Simulation summary

When a neutral As vacancy defect in Mo2AsS2 [#2] (30-atom cell) is calculated with r²SCAN+D3(BJ)-ATM, the density of states within about 0.4 eV of the Fermi level is 0.327 states/eV per atom.
When a vanadium substitutional on Mo (site 4 of 5) in ordered TaW0.5Mo2.5N4 [#156] (6.67% V) is calculated with hybrid DFT (HSE06), the density of states within about 0.4 eV of the Fermi level is 0.276 states/eV per atom.
We ran SCAN+rVV10 on a neutral Si vacancy defect in Zr6MnSi2 [#157] (27-atom cell) and found that its density of states within about 0.4 eV of the Fermi level is 1.041 states/eV per atom.
We ran HSEsol on a Li substitutional on Au (6-fold site) in YPdAu4 [#160] (1 in 16) and found that its density of states within about 0.4 eV of the Fermi level is 0.339 states/eV per atom.
When Nb3Mo3PtAl [#146] is calculated with DFT (PBEsol), the density of states within about 0.4 eV of the Fermi level is 1.056 states/eV per atom.
When Mg2YCu2Ge2 [#166] is calculated with hybrid DFT (HSE06), the density of states within about 0.4 eV of the Fermi level is 0.177 states/eV per atom.
When a neutral C vacancy defect (next to 3 Ge and 1 Si) in ordered Ge0.5Si3.5C [#160] (30-atom cell) is calculated with GFN1-xTB (tight binding), the density of states within about 0.4 eV of the Fermi level is 0.189 states/eV per atom.
When Au substituting for Rh in Zr6RhSn [Pm-3] (1 in 4) is calculated with AM05, the density of states within about 0.4 eV of the Fermi level is 1.086 states/eV per atom.
We ran SOGGA11 on a Mn substitutional on Cr (next to 5 Cr and 7 Rh) in Cr3Rh4 [#12] (16.7% Mn) and found that its density of states within about 0.4 eV of the Fermi level is 1.224 states/eV per atom, its spin polarisation near the Fermi level is -1.09 %, its net spin moment of the cell is 0.861 μB and its largest spin moment on one atom is 1.574 μB.
We ran optB88-vdW on Bi substituting for Ir in Ba2IrGaN [P4/mmm] (1 in 6) and found that its density of states within about 0.4 eV of the Fermi level is 0.644 states/eV per atom.
We ran DFT (LDA) on a neutral Si vacancy defect in Sc4SiAsS2 [#10] (32-atom cell) and found that its density of states within about 0.4 eV of the Fermi level is 0.364 states/eV per atom.
We ran hybrid DFT (HSE06) on a B substitutional on N (site 6 of 7) in HfZr5TiN7 [#8] (1 in 21) and found that its density of states within about 0.4 eV of the Fermi level is 0.273 states/eV per atom.
We ran DFT (PBEsol) on As substituting for Sb in Hf4AlC2Sb [P-6m2] (1 in 4) and found that its density of states within about 0.4 eV of the Fermi level is 0.368 states/eV per atom.
When InSbSe4 [#10] is calculated with rVV10, the density of states within about 0.4 eV of the Fermi level is 0.578 states/eV per atom.
We ran hybrid DFT (HSE06) on an Ag substitutional on Cu in ScPd2Cu [#123] (1 in 8) and found that its density of states within about 0.4 eV of the Fermi level is 0.288 states/eV per atom.
When La2RuPt3P4 [#115] is calculated with BLYP, the density of states within about 0.4 eV of the Fermi level is 0.486 states/eV per atom.